formula, symmetry, case, theory, remark, result
Si-site B substitution at the coincidence interface joining tetragonal MoSi2(110) to Ru(0001), -, "one solute atom per 1.24 nm², with Ru strained 1.6% and 1.3% to fit a 7:19 surface-cell match at 4.2° rotation", DFT-r2SCAN, "this method missed its lab check; an idealized interface, with no sites tried inside the Ru; the conductor would break within itself first", "Rice-Wang change in work of separation per solute atom, solute on the Ru fracture surface (negative if embrittling) -0.13 eV; change in work of separation per unit area (solute on the Ru fracture surface) -0.02 J/m²"
Ti5Si3, P63/mcm, "Be on Si's site, rich limits set by the pure elements or spontaneous vacancies, ignoring other compounds", RPBE on r²SCAN geometries, not checked against measurements, "solution energy of Be under Ti-rich conditions, relative to bulk Be -0.16 eV; solution energy of Be under Si-rich conditions, relative to bulk Be 1.84 eV"
clean Cu(100) surface, -, "surface Cu atom (bonded to 8 Cu, and to Cl of the adsorbate; 0.1 Å above the adsorbate-free surface's top heavy atom; one of 3 alike) beside reacted SiHCl3 (split into Cl2HSi (on Cu) and Cl (on Cu)), adsorbed at a surface density of 0.99 × 10¹⁴ per cm²", RPBE ΔSCF on r²SCAN+rVV10 geometries, "its lab check passed, but had no case like this; other products may be lower", "Cu 2p3/2 binding energy (referenced to the Fermi level, calibrated to one measured line) 932.49 eV; XPS chemical shift of Cu 2p3/2 from the substrate component -0.32 eV"
dissociative electron attachment to gas-phase Co(CO)2(NO)(THF) yielding Co(CO)2(NO)⁻ and tetrahydrofuran, -, thf: tetrahydrofuran, ωB97M-V//ωB97X-D3(BJ), not checked against measurements; spin-contaminated, thermochemical threshold E_th(0 K) -0.80 eV